Simulation summary

Calculations on an ultrathin sheet of SrTl₂O₂ in #166 (3-layer-thick film) with HISS yield a conduction band minimum below the vacuum level of 2.81 eV. With optPBE-vdW, we obtain for the (010) face of RbInP in #12 (6.2 Å thick layer) a conduction band minimum below the vacuum level of 2.68 eV. Calculations on the (101̄0) face of MgS in #186 (10.4 Å thick layer) with DFT (PBEsol) yield a conduction band minimum below the vacuum level of 4.03 eV. With r²SCAN+rVV10, we obtain for the (100) face of KNa₂VO₄ in #121 (14.3 Å thick layer) a conduction band minimum below the vacuum level of 2.68 eV. Calculations on the (11-20) surface of In3AlN3P in P3m1 (5.3 Å film) with r2SCAN meta-GGA yield a conduction band minimum below the vacuum level of 4.40 eV. With DFT (PBEsol), we obtain for a (112̄0)-cut slab of Ga₄AlN₂P₃ (film thickness ~7 Å, plane indexed on the ordered lattice, As replacing the outermost P atoms) a conduction band minimum below the vacuum level of 4.20 eV. With r²SCAN+D3(BJ), we obtain for an ultrathin sheet of AlOCl in #29 (1 ML) a conduction band minimum below the vacuum level of 3.39 eV. With BLYP, we obtain for the (110) face of namansilite (NaMnSi₂O₆) (12.6 Å thick layer) a conduction band minimum below the vacuum level of 4.86 eV. Calculations on a (100) film of KGeF3 (about 14 Å thick (on the ordered crystal's own axes), with Na for the outermost K) with HISS yield a conduction band minimum below the vacuum level of 2.17 eV. With DFT (PBEsol), we obtain for an ultrathin sheet of Pb₃CdSSe₃ (remark: doubtful) a conduction band minimum below the vacuum level of 3.57 eV. Calculations on the (110) face of Cs₃BP₂ in #15 (6.6 Å thick layer) with DFT-LDA yield a conduction band minimum below the vacuum level of 0.62 eV. With HSE06 hybrid DFT, we obtain for the (112̄0) face of Ge₅SSe₃Te in #160 (5.9 Å thick layer) a conduction band minimum below the vacuum level of 4.09 eV.